[optB88-vdW] Sr2GeF8 (C2/m): calculated smallest valence-to-conduction band gap at the same k-point = 5.319 eV
[HSE06] Zn3InAlTe6 (R3): calculated smallest valence-to-conduction band gap at the same k-point = 1.933 eV, hole eff. mass (directional harmonic avg.) = 0.388 m_0
[HSE06] orthorhombic Pb2CdSnS4 (Pmm2): calculated smallest valence-to-conduction band gap at the same k-point = 0.163 eV
[optB88-vdW] cubic CsNbN2 (Fd-3m): calculated smallest valence-to-conduction band gap at the same k-point = 1.568 eV
[DD-r2SCANH] tetragonal SrCaSn2O6 (P4/mmm): calculated smallest valence-to-conduction band gap at the same k-point = 4.619 eV
[HLE17] triclinic IBr3 (P-1), under an applied pressure of 3 GPa: calculated smallest valence-to-conduction band gap at the same k-point = 1.203 eV
[PBEsol] rhombohedral Y3ScO6 (R-3), under an applied pressure of 8 GPa: calculated smallest valence-to-conduction band gap at the same k-point = 4.826 eV
[B3PW91] tetragonal CaInAlSe4 (I-4), +2% equibiaxial strain in (100), other strain components zero: calculated smallest valence-to-conduction band gap at the same k-point = 3.528 eV